First-principles data

Mo4Co3 (P6/mmm) by r2SCAN meta-GGA -> net magnetization 0.60 T, spin polarisation P(EF) -2 %
rhombohedral silver titanium fluoride Ag3TiF7 (R3m, No. 160) by r2SCAN shifted to the HSE06 gap -> refractive index extrapolated to infinite wavelength 1.81, high-frequency dielectric constant ε∞ 3.27, n at 589 nm 1.85, long-wavelength refractive-index anisotropy 0.038, birefringence at 589 nm 0.050, constringence 22
rhombohedral cobalt titanium telluride CoTi3Te6 (R-3, No. 148) by r2SCAN meta-GGA -> Bader volume averaged over Co sites 13.1 Å³, Bader volume averaged over Ti sites 11.2 Å³, Bader volume averaged over Te sites 33.5 Å³
Zr5Zn2Bi (I4/mcm) by r2SCAN meta-GGA -> 6p-projected electron count per Bi site in the occupied bands 3.7, occupied Bi 6p band center relative to the Fermi level -3.62 eV
tetragonal ScInSn2 intermetallic (P4/mmm, No. 123) by r2SCAN meta-GGA -> formation energy from the elements -0.26 eV per atom
SrLaIr4Ge4 (P4/mmm) by r2SCAN meta-GGA -> main component Vzz of the EFG tensor at Sr -4.61 ×10²¹ V/m², EFG asymmetry parameter η at the Sr site 0.00, unsigned quadrupole coupling constant (QCC) of Sr 34.0 MHz, highest nuclear quadrupole resonance frequency of strontium 5.66 MHz, main component Vzz of the EFG tensor at La -9.67 ×10²¹ V/m², EFG asymmetry parameter η at the La site 0.00
monoclinic La2PdCu2 intermetallic (C2/m, No. 12) by r2SCAN meta-GGA -> Drude plasma energy ħΩ_p 2.84 eV, root-mean-square Fermi velocity 3.47 ×10⁵ m/s, ρ·λ 22.7 ×10⁻¹⁶ Ω m², plasma frequency along the direction where it is lowest 2.44 eV, largest principal value of ωp 3.31 eV, resistivity scaling figure of merit ρλ for the best axis 17.0 ×10⁻¹⁶ Ω m²
monoclinic Nb12WO33 by r2SCAN + SOC -> r²SCAN energy gap with spin-orbit interaction 2.49 eV
LiTbSe2 (R-3m) by r2SCAN meta-GGA -> 5d-projected electron count per Tb site in the occupied bands 1.8, 4p-projected electron count per Se site in the occupied bands 4.9, band center ε_4p − E_VBM of occupied Se states -1.87 eV
tetragonal Hf4MnPd3 intermetallic (P4/mmm, No. 123) by r2SCAN meta-GGA -> K0 165 GPa
TiIr4Zn2Ge (P4/mmm) by r2SCAN meta-GGA -> shear elastic modulus 54.0 GPa, elastic modulus 151 GPa, Poisson's ratio 0.40, mass density 15.3 g/cm³, K 238 GPa, A^U 15
hexagonal calcium hafnium platinum arsenide CaHfPt2As2 (P63/mmc, No. 194) by r2SCAN meta-GGA -> formation energy from the elements -1.10 eV per atom
rhombohedral ordered Ga0.5Al0.5BO3 (R-3, No. 148) by r2SCAN meta-GGA -> in-plane (ab) electron effective mass 0.59 mₑ, electron effective mass me* along the c direction 6.4 mₑ
BaV(PO4)2 (C2/m) by r2SCAN+U -> single-crystal elastic constant C44 48.8 GPa, single-crystal elastic constant C55 42.0 GPa, single-crystal elastic constant C66 52.2 GPa, single-crystal elastic constant C15 -19.7 GPa, single-crystal elastic constant C25 -14.0 GPa, single-crystal elastic constant C35 -8.8 GPa
Li2FeBr4 (Cmmm) by r2SCAN+U -> hole effective mass along the c axis 3.4 mₑ, effective mass of holes in the a direction 25 mₑ
orthorhombic WRhIr2 intermetallic (Ama2, No. 40) by r2SCAN meta-GGA -> 400–700 nm absorption cross section per volume of a sphere in water in the small-particle limit 5.9 μm²/μm³, 700–1350 nm absorption cross section per volume of a sphere in water in the small-particle limit 3.3 μm²/μm³